Simulation summary

With r²SCAN, we obtain for B-doped GaSb (F-43m, 5.5×10²⁰ cm⁻³, 3.12% of Ga sites substituted) (periodic array of neutral dopants, at the undoped r2SCAN+rVV10 lattice, site symmetry -43m) (remark: not checked against measurements) a mean NN distance d_NN of B of 2.368 Å, a shift of B away from its nominal lattice site of 0.00 Å and an average nearest-neighbor distance of the replaced atom in the undoped crystal of 2.643 Å. With r²SCAN, we obtain for substitutionally Ta-doped MgZnO₂ (Pmc21, 6.25% of Mg sites, 1.3×10²¹ cm⁻³) (ordered alloy, periodic array of neutral dopants, at the undoped r2SCAN lattice, site symmetry 1, no spin-orbit coupling) (remark: not checked against measurements; another form is close in energy, and other methods may prefer it) a calculated mean energy of the Ta d level in the gap (above the valence band edge) of 2.18 eV, a calculated bottom of the Ta d level in the gap (above the valence band edge) of 2.12 eV, a calculated top of the Ta d level in the gap (above the valence band edge) of 2.23 eV, a filling of the Ta d level in the gap of 100 % and a share on Ta of the Ta d level in the gap of 29 %. Calculations on the surface reaction H₂O_ads → OH_ads + H_ads on Mo(110) with 12.5 × 10¹⁴ cm⁻² of preadsorbed CO (1.12 nm² cell) with harmonic transition-state theory on rev-vdW-DF2 (remark: this method missed its lab check on clean surfaces' barriers; any barrier to entering the layer is left out) yield a log₁₀ of the reaction probability per gas-surface collision at 300 °C, without blocking by the layer of -4.1. Calculations on an F atom (bonded to S; 2.4 Å above the adsorbate-free surface's top heavy atom; one of 2 alike) of intact adsorbed SF4 on hydroxylated (1̄11) face of monoclinic-phase HfO₂ bearing 2.3 terminal and 2.3 bridging OH groups per square nanometer (coverage 0.76 per nm²) with r²SCAN on r²SCAN+rVV10 geometries (remark: partly dissociated, with a bond stretched by over 18%; at best metastable, as a reacted form is lower) yield a Bader atomic charge q(F) in the electronic ground state of -0.67 e, a Bader charge on F in the core-hole state, including the charge of the hole of 0.04 e, an adsorbate's uptake of Bader electrons in response to core ionisation (overstates the charge transfer) of 0.22 and a CLS_max − CLS_min for F 1s over like atoms (initial state) of 0.45 eV. Calculations on the first intermediate species in the mechanism by which HF₂⁻ splits the Ge–Si linkage of Ge(SiH₃)(OH)F–SiH₃ (a molecular cluster model of SiGe) in water (3 further explicit waters, etchant at 1 mol/L, associative path; at this point: adduct) with B3LYP-D4/C-PCM yield a germanium–silicon separation along the bond to the leaving group of 2.398 Å. Calculations on Mg solute at the Σ19(331)[11̄0] STGB in fcc Al (substituting for Al, 5.75 solute atoms per nm²) with LAK + Landauer transport (remark: the same calculation in r2SCAN missed its lab check on pure metals' clean boundaries; may not be converged) yield an increase in resistance-area product over the clean boundary of 0.122 fΩ m², a resistance-area product of 0.504 fΩ m², a mean reflection coefficient for electrons of 40.4 % and an areal Landauer conductance of 0.8005 ×10¹⁵ S/m². With HSE06-D3(BJ)//r²SCAN+rVV10, we obtain for the reaction AsH3(g) + CH3* → AsH2* + CH4(g) (exchange with a surface group; the molecule's H atom bonds to the surface group's C atom, and the rest of the molecule stays on the surface) at a surface Al atom on otherwise clean AlSb(110) (a neighbouring Sb bears H, 1.61 nm² cell) (remark: not checked against measurements) a ΔE‡ (from the adsorbed state) of 1.03 eV, a saddle-point energy relative to the separated reactants of -0.07 eV and an E_a,rev (from adsorbed products) of 1.14 eV. Calculations on (0001)-oriented wurtzite Ga₀.₆₇Sc₀.₃₃N between short-circuited hafnium-terminated HfN(111) electrodes (8 cation planes thick, ordered alloy with zigzag chains of the rarer cation, rock-salt HfN strained to fit the film, single domain) with r²SCAN+rVV10 (remark: not checked against measurements; an interface reacted; sensitive to the k-mesh) yield an electric field in the film perpendicular to the interfaces (positive in the polarisation direction) of -1.6 MV/cm. Calculations on the reaction SiH2Br2(g) → SiH2Br* + Br* (dissociative adsorption; SiH2Br goes to the Ge rest atom and Br to the Ge adatom) at an adatom and the nearest rest atom (bare Ge and bare Ge) on clean adatom-covered Ge(111)-(2×2) surface (1.66 nm² cell) with r²SCAN+rVV10 yield a new Si-Ge bond length in the product of 2.38 Å and a new Br-Ge bond length in the product of 2.36 Å. With RPBE//r²SCAN+rVV10, we obtain for the etch step (*Si)Si(OH)3 + H2O(g) + NH3(g) → *SiH + NH3(g) + Si(OH)4(g) (H2O breaking the last Si-Si back bond, with NH3 as the proton's relay; once the site has reacted with 2 H2O) on H-terminated Si(110) (one H per surface Si atom) (1.25 nm² cell) (remark: r2SCAN+rVV10 missed its lab check on barriers; a higher saddle may lie on the way; the saddle covers only a later part of the step) an activation barrier with respect to the path's initial configuration of 0.94 eV and a relative TS energy (separated reactants = 0) of -0.64 eV. Calculations on an O atom (bonded to 1 Ga and 2 Zn; 3.57 Å from the defect) at an O vacancy (charge +2; the missing O was bonded to 1 Ga and 2 Zn; nearest metals Zn at 1.8 Å, Zn at 1.8 Å, Ga at 2.9 Å, Zn at 3.1 Å and Zn at 3.5 Å) in amorphous Ga-Zn-O with Ga:Zn = 1:5 with HSE06 on r²SCAN geometries (remark: such values missed their lab check; a learned potential made the glass) yield a ¹⁷O quadrupole coupling constant (C_Q) of 4.85 MHz. Calculations on the band of the Si-O stretch of OH bonded to Si (mixed with the motion of the slab's own bonds; bend of OH bonded to Si; the 2nd highest in wavenumber of 3 such; 2 modes per cell) at the reacting site after the step O-H* + HfCl4 → O-HfCl3* + HCl on α-quartz SiO₂(101̄0) with 7.6 vicinal silanols per nm² (1.3 nm² cell) with r²SCAN+rVV10 (remark: such values missed their lab check in r2SCAN+rVV10; the product may have lower forms; less sure, as it couples to atoms that were held) yield a harmonic vibrational frequency (intensity-weighted average) of 932 cm^-1 and a harmonic wavenumber ν̃ of the deuterated analogue (D instead of H) of 894 cm^-1.